| formula | symmetry | case | measured | functional | remark | IP [eV] |
|---|---|---|---|---|---|---|
| ordered CdS0.25Se0.5Te0.25 (1 0 0) surface | I-42m, no. 121 | 12.2 Å thick film | - | HISS | doubtful: the cell's symmetry or starting geometry may have kept it from a lower structure | 5.20 |
| SnCdGe2O6 (0 1 0) surface | C2/c, no. 15 | 10.0 Å thick film | - | HSE12s | - | 5.97 |
| VNa2KO4 | - | thin (100)-oriented layer, around 14 Å in thickness, indices relative to the ordered structure's axes, outermost O exchanged for Se | - | LDA | - | 6.27 |
| V2RuBaO8 (10-10) surface | P-3m1, no. 164 | 4.8 Å thick film | - | r²SCAN+D3(BJ)-ATM | - | 5.11 |
| HfTe4 (1 1 0) surface | P4/mcc, no. 124 | 9.2 Å thick film | - | r²SCAN | - | 5.01 |
| tin dioxide (0 0 1) surface | Pnma, no. 62 | 5.6 Å thick film | SnO2 (P42/mnm): ionisation energy = 8.6 eV | HSE06 | - | 8.94 |
| FeTlBr3 (0 1 0) surface | Pnma, no. 62 | 7.6 Å thick film | - | HISS | - | 7.06 |
| Pt4HfS2Se8 | Cm, no. 8 | 2D form, 1L | - | HSE06+D3(BJ) | - | 5.79 |
| CaKAs (1 0 0) surface | P4/nmm, no. 129 | 5.1 Å thick film | - | LDA | - | 2.78 |
| BaGaGeH | P3m1 | (11-20) surface, 6.5 Å film | - | r²SCAN+D3(BJ) | - | 3.68 |
| B2NP (1 0 0) surface | Pmn2_1, no. 31 | 10.0 Å thick film | - | HISS | - | 6.06 |
| AgP2VS6 | P2/c | sheet, 2 layers | - | HSE06+D3(BJ) | not the ground state | 6.70 |
| ordered BeHg0.5Zn1.5S3 (1 0 0) surface | C2, no. 5 | 11.1 Å thick film | - | HSE06 | - | 6.69 |
| SnVHf2S8 | P2/m, no. 10 | 2D form, 2 layers thick | - | HISS | - | 7.29 |
| LaO2 | C2/m | (010) surface, 10.2 Å film | - | HSE06 | - | 4.45 |
| ReTl2Br6 | C2/m, no. 12 | 2D form, 2 layers thick | - | HSE06 | not the ground state | 6.60 |